Calculated properties

Ba3Mg2Al7 in R-3m / DFT-r2SCAN / resistivity × MFP, worst axis: 24.2 ×10⁻¹⁶ Ω m²
Nb2MnRh3 in Cmmm / DFT-r2SCAN / resistivity × MFP, worst axis: 14.4 ×10⁻¹⁶ Ω m² / charge-current spin polarization Pj: -34 %
Sc2Pd8As in P4/mmm / DFT-r2SCAN / resistivity × MFP, worst axis: 45.7 ×10⁻¹⁶ Ω m²
La3Y in R-3m / DFT-r2SCAN / resistivity × MFP, worst axis: 33.7 ×10⁻¹⁶ Ω m²
Sr3MgAl in Cmcm / DFT-r2SCAN / resistivity × MFP, worst axis: 36.9 ×10⁻¹⁶ Ω m²
La12AlSi5 in Immm / DFT-r2SCAN / resistivity × MFP, worst axis: 56.4 ×10⁻¹⁶ Ω m²
VSiAs in P4/nmm / DFT-r2SCAN / resistivity × MFP, worst axis: 65.6 ×10⁻¹⁶ Ω m²
NbCoIr2 in Amm2 / DFT-r2SCAN / resistivity × MFP, worst axis: 21.5 ×10⁻¹⁶ Ω m²
Ti4Nb4Rh in I4/mmm / DFT-r2SCAN / resistivity × MFP, worst axis: 14.9 ×10⁻¹⁶ Ω m²
Mg2Pt9Ge in P4/mmm / DFT-r2SCAN / resistivity × MFP, worst axis: 15.0 ×10⁻¹⁶ Ω m²
ZrMnSi in Pnma / DFT-r2SCAN / resistivity × MFP, worst axis: 89.1 ×10⁻¹⁶ Ω m²
RuRh3Pt4 in C2/m / DFT-r2SCAN / resistivity × MFP, worst axis: 5.49 ×10⁻¹⁶ Ω m²
CaMgAu2Ga in I-4m2 / DFT-r2SCAN / resistivity × MFP, worst axis: 14.2 ×10⁻¹⁶ Ω m²
Sr2PtRhN2 in Pmmm / DFT-r2SCAN / resistivity × MFP, worst axis: 249 ×10⁻¹⁶ Ω m²
CoRh2Ir in Cm / DFT-r2SCAN / resistivity × MFP, worst axis: 13.5 ×10⁻¹⁶ Ω m²
Sc6PdAl5 in Cmmm / DFT-r2SCAN / resistivity × MFP, worst axis: 40.0 ×10⁻¹⁶ Ω m²